Computed values

## P4S6 (P21/m)
r²SCAN+D4 results
magnetic moment: 0.00 μ_B/atom

## MgAl2SiN4 (Pmn21)
r2SCAN meta-GGA results
magnetic moment: 0.00 μ_B/atom

## kagome FeSn
r2SCAN meta-GGA results
magnetic moment: 1.20 μ_B/atom

## Ti₂SnO₆ (P4₂/mnm)
r²SCAN+U+rVV10 results
magnetic moment: 0.00 μ_B/atom

## Sb₆O₁₃ (Cm)
r²SCAN+rVV10 results
magnetic moment: 0.00 μ_B/atom

## ScCu₂Si₂ (I4/mmm)
r2SCAN meta-GGA results
magnetic moment: 0.00 μ_B/atom

## CaAg₄Al₂ (I4/mmm)
r2SCAN meta-GGA results
magnetic moment: 0.00 μ_B/atom

## Ba₂MgH₆ (P3̄m1)
r2SCAN meta-GGA results
magnetic moment: 0.00 μ_B/atom

## AgCuFeO₄ (C2/m)
r²SCAN+U results
magnetic moment: 0.00 μ_B/atom

## CaAl₁₂Si₄O₂₇ (P3̄)
r²SCAN+rVV10 results
magnetic moment: 0.00 μ_B/atom

## Li2AgF6 (P42/mnm)
HSE06 hybrid DFT results
magnetic moment: 0.00 μ_B/atom

## LiTlCl₂ (Cmcm)
r²SCAN+rVV10 results
magnetic moment: 0.00 μ_B/atom

## La2InSi2 (Pbam)
r2SCAN meta-GGA results
magnetic moment: 0.00 μ_B/atom

## AgCd₂AlTe₄ (I4̄2m)
r²SCAN+rVV10 results
magnetic moment: 0.00 μ_B/atom

## Mg₂GaSbO₆ (R3)
r2SCAN meta-GGA results
magnetic moment: 0.00 μ_B/atom

## CoSn (P2₁3)
r2SCAN meta-GGA results
magnetic moment: 0.50 μ_B/atom

## Nb2Pt3 (I4/mmm)
r2SCAN meta-GGA results
magnetic moment: 0.00 μ_B/atom

## zincblende HgTe
r²SCAN+rVV10 results
magnetic moment: 0.00 μ_B/atom

## RbZr₅Te₈ (C2/m)
r²SCAN+rVV10 results
magnetic moment: 0.00 μ_B/atom

## Gd₃RuO₇ (Cmcm)
r2SCAN meta-GGA results
magnetic moment: 0.00 μ_B/atom

## LaCoSb₂ (P4/nmm)
r2SCAN meta-GGA results
magnetic moment: 0.00 μ_B/atom

## FeCoB2 (P21/m)
r2SCAN meta-GGA results
magnetic moment: 0.00 μ_B/atom

## K₂GeTe₄ (P2₁/c)
HSEsol results
magnetic moment: 0.00 μ_B/atom

## Ba₅Ru₂O₉(O₂) (C2/c)
r2SCAN meta-GGA results
magnetic moment: 0.00 μ_B/atom